crystal; case; functional; remark; result
the reaction CH3OH* → CH3O* + H* on Ru(0001) precovered with 5.9 CH3 per nm²; 1.02 nm² cell; RPBE//rev-vdW-DF2; not checked against measurements; energy change of the surface reaction, each species adsorbed on its own -0.49 eV
surface reaction CH3OH_ads → CH3O_ads + H_ads on HfN(100), Hf/N termination; -; rev-vdW-DF2; not checked against measurements; energy change of the surface reaction, each species adsorbed on its own -1.38 eV
Al(C2H5)I(ads) → AlI(ads) + C2H5(ads) on Al/Cu-terminated θ CuAl2(101); -; rev-vdW-DF2; this method puts whole depositions too far uphill; energy change of the surface reaction, each species adsorbed on its own 0.14 eV
GeSe in the amorphous state; reaction Ge-Se + H2 → Ge-H + H-Se of one molecule with one Ge-Se bond, at one 2.48 Å bond picked for a low transition state, with the attacked Ge bonded to 2 Se and 2 Ge, and the leaving Se to 2 Ge at an angle of 86° to the bond; PBE0-D3(BJ) on r2SCAN+rVV10 geometries; "the same calculation in r2SCAN+rVV10 missed its lab check on reaction energies; a learned potential made the glass; other bonds change too"; E(product) − E(empty glass) − E(free molecule) 0.28 eV
reaction CCCHC(C)O* → CHCC* + CCO* on Al/Cu-terminated η2-CuAl(001) (axes b < c < a); -; rev-vdW-DF2; "not checked against measurements; the surface itself rearranges"; energy change of the surface reaction, each species adsorbed on its own 0.82 eV
(2×1)-reconstructed Si(100) surface with each dimer atom capped by a single H; etch step (*Si)2(*SiH)Si• + HF(g) → (*Si)2(*SiH)SiF + H(g) (the dangling bond taking F from HF), 1.18 nm² cell; HSE06-D3(BJ)//r2SCAN+rVV10; not checked against measurements; ΔE_rxn with reactants and products at infinite separation 0.24 eV
reaction Mo(CH2CHCH2)Cp(CO)2* + O* → Mo(CH2CHCH2)(CO)2* + cyclo[CH(O)CHCHCHCH]* on Mo(111); -; optB88-vdW//rev-vdW-DF2; this method puts whole depositions too far uphill; energy change of the surface reaction, each species adsorbed on its own 0.45 eV
a-SiC:H with 42 at.% H (modeled as Si40C44H60); reaction Si-CH3 + HBr → Si-Br + CH4 of one molecule with one Si-CH3 bond, at one 1.89 Å bond picked as typical, with the attacked Si bonded to 3 C and 1 Si, and the leaving C to 3 H and 1 Si at angles of 107°, 107° and 119° to the bond; r2SCAN on r2SCAN+rVV10 geometries; "the same calculation in r2SCAN+rVV10 missed its lab check on reaction energies; the glass is a bond-switching model"; final-state energy relative to the free reactant molecule and pristine glass (by-product in the gas phase, negative if exoergic) -1.18 eV
reaction Si2H6* → 2 SiH3* on Si-terminated IrSi(011) (axes b < a < c) precovered with 8.9 Cl per nm²; 1.57 nm² cell; r2SCAN+rVV10//rev-vdW-DF2; not checked against measurements; energy change of the surface reaction, each species adsorbed on its own -2.74 eV
reaction Mo((CH3)3CN)2(N(CH3)2)2* → Mo((CH3)3CN)2(CH3NCH2)(N(CH3)2)* + H* on Si-terminated Mo5Si3(110); -; r2SCAN+rVV10//rev-vdW-DF2; this method puts whole depositions too far uphill; energy change of the surface reaction, each species adsorbed on its own 0.00 eV
adsorbate-free NiO(100); etch step CF3I(g) → CF3 (near the surface, with no covalent bond to it) + I (on 2 Ni) (CF3I breaking its C-I bond), 1.38 nm² cell; rev-vdW-DF2//r2SCAN+rVV10; "not checked against measurements; its electronic state is in doubt; no Hubbard U; the product is barely a minimum"; energy of reaction, separated reactants to product 0.24 eV
Langmuir–Hinshelwood step acac(a) + CH3OH(a) → Hacac(a) + CH3O(a) over Ir(100); Hacac: acetylacetone (enol), acac: acetylacetonate; rev-vdW-DF2; not checked against measurements; energy change of the surface reaction, each species adsorbed on its own -0.35 eV
CoCl2(10-14); ligand transfer Cl* + H(Me2amd) → Me2amd* + HCl (Me2amd = N,N'-dimethylacetamidinate), which hands Me2amd to a top Co atom (originally bonded to 5 Cl), 1.49 nm² cell; HSE06-D3(BJ)//r2SCAN+rVV10; "not checked against measurements; the product has a lower form"; "ΔE (separated reactants → separated products) 0.91 eV; energy change on desorption of the gaseous product 0.51 eV"
bare AlN(10-10); "reaction GaCl3(g) → GaCl2* + Cl* (dissociative adsorption; GaCl2 goes to the N atom and Cl to the Al atom) at two top atoms that face each other across a trough (bare Al and bare N), 1.23 nm² cell"; r2SCAN+rVV10; "not checked against measurements; other bonds change too"; product energy referenced to the separated reactants -3.78 eV
Si0.5Ge0.5(100)-(2×1):Cl (one Cl per dimer atom); "etch step (*Si)SiCl3 → *SiCl + SiCl2(g) (SiCl2 leaving; once the site has reacted with 2 HCl), at the Si that starts bonded to Cl at 2.04, Cl at 2.04, Cl at 2.04 and Si at 2.38 Å, whose 2.04 Å bond breaks, whose 2.38 Å bond breaks, 1.22 nm² cell"; HSE06-D3(BJ)//r2SCAN+rVV10 with a ωB97M-V cluster correction; "not checked against measurements; includes the strain of a crowded layer; may include the relief of strain in an etched pit; one random arrangement of the alloy"; reaction energy to the adsorbed final state, before desorption 1.10 eV
(111) surface of palladium carrying 1.0 Br per nm² on the terrace; etch step *PdBr + *Br → PdBr2(g) (the Pd is an adatom, and takes Br from the terrace), 1.05 nm² cell; r2SCAN+rVV10; "not checked against measurements; another form of the site takes a further ligand with no barrier; r2SCAN+rVV10's magnetism here may be an artefact"; "reaction energy excluding product desorption -0.12 eV; ΔE_rxn with the product adsorbed in its lowest-energy form found -0.34 eV"
surface reaction RuF2_ads → RuF_ads + F_ads on RuAl(110), Al/Ru termination; -; rev-vdW-DF2; this method puts whole depositions too far uphill; energy change of the surface reaction, each species adsorbed on its own -0.14 eV
the reaction CH3CH2I* → CH3CHI* + H* on Rh(111) precovered with 6.0 Cl per nm²; 1.01 nm² cell; optB88-vdW//rev-vdW-DF2; not checked against measurements; energy change of the surface reaction, each species adsorbed on its own 0.39 eV
surface reaction CHCHCCHC* → CHCCHC* + CH* on the Si termination of HfSi(210) indexed with b < c < a; -; RPBE//rev-vdW-DF2; not checked against measurements; energy change of the surface reaction, each species adsorbed on its own 0.67 eV
(110) surface of tantalum carrying 4.9 Cl per nm² on the terrace; etch step *TaCl2 + *Cl → TaCl3(g) (the Ta is an adatom, and takes Cl from the terrace), 1.23 nm² cell; r2SCAN+rVV10; not checked against measurements; "energy of reaction with the products at infinite separation 5.09 eV; ΔE_rxn with the product adsorbed in its lowest-energy form found 0.27 eV; desorption energy of the gaseous product from its lowest adsorbed form found 4.82 eV"
(0001)-oriented LaF3 surface; "ligand transfer F* + AlCl(CH3)2 → CH3* + AlFCl(CH3), which hands CH3 to a top La atom (originally bonded to 9 F; already with 2 CH3 in place of as many F), 1.33 nm² cell"; ωB97M-V//r2SCAN+rVV10; "not checked against measurements; the ligand ends on another atom"; "ΔE (separated reactants → separated products) 1.00 eV; energy change on desorption of the gaseous product 2.00 eV"
a-SiCN:H (21 at.% H, Si46N32C26H28); reaction Si-N + H2 → Si-H + H-N of one molecule with one Si-N bond, at one 1.87 Å bond picked for a low transition state, with the attacked Si bonded to 3 N and 1 C, and the leaving N to 3 Si at angles of 108° and 133° to the bond; rev-vdW-DF2 on r2SCAN+rVV10 geometries; "the same calculation in r2SCAN+rVV10 missed its lab check on reaction energies; the glass is a bond-switching model; this glass's gap and easiest reactions may be those of defects"; E(product) − E(empty glass) − E(free molecule) -0.26 eV
surface reaction CH2CNCCH2_ads → CH2CNCCH_ads + H_ads on CoSi2(110), Co/Si termination; -; RPBE//rev-vdW-DF2; not checked against measurements; energy change of the surface reaction, each species adsorbed on its own 0.66 eV
SiHCl3* dissociation into SiCl3* and H* on Si-terminated Mo3Si(110) with 11.8 preadsorbed N atoms per nm²; 1.35 nm² cell; optB88-vdW//rev-vdW-DF2; "not checked against measurements; the surface itself rearranges; the layer rearranges into a lower form than its reference; the layer rearranges into a higher form than its reference, and a lower one may exist; the layer has a lower arrangement that the search missed; may include a further rebuilding of the surface"; energy change of the surface reaction, each species adsorbed on its own -1.53 eV